Calculated properties

* UPdSn (P6_3/mmc): PET-OMat-S (machine-learned potential) formation energy -0.40 eV/atom
* Ir4CoAl5 (P4/mmm): r2SCAN formation energy -0.95 eV/atom
* LaPtI (P-3m1), two-dimensional (2D) nanosheet, 1 layer: PET-MAD-S 1.6+D3(BJ) (machine-learned potential) formation energy -1.54 eV/atom
* V4Al3 (I4/mmm): r2SCAN formation energy -0.24 eV/atom
* HfZr2CN2 (I4/mmm): LDA (remark: doubtful: it includes the strain energy of another functional's geometry) formation energy -1.82 eV/atom
* Sr4Au4BiSb (P4/m): HSE06 (remark: doubtful: it includes the strain energy of another functional's geometry) formation energy -0.74 eV/atom
* Cs2In3 (I4/mmm): PBEsol formation energy -0.19 eV/atom
* Pd2NiTe6 (C2/m): PBEsol formation energy -0.27 eV/atom
* FeSi2 (Cmce): AM05 (remark: doubtful: it includes the strain energy of another functional's geometry) formation energy -0.60 eV/atom; vs experiment: formation enthalpy -18.6 kcal/mol (298 K)
* Y2SnN (P6_3/mmc): r²SCAN+SOC (remark: doubtful: it includes the strain energy of another functional's geometry) formation energy -1.32 eV/atom
* Sc3C (R-3m): r2SCAN formation energy -0.39 eV/atom
* Rb2CaZn2S4 (C2/m): LDA formation energy -1.40 eV/atom
* Zr2Ru2IrRh3 (Fmmm): r2SCAN formation energy -0.57 eV/atom
* MgHg2Te3 (Cc): HSE06 formation energy -0.53 eV/atom
* Al2BPAs2 (P3m1): PET-OMat-S (machine-learned potential) formation energy -0.11 eV/atom
* Sc3RhNi2Si3 (Amm2): PBEsol formation energy -0.96 eV/atom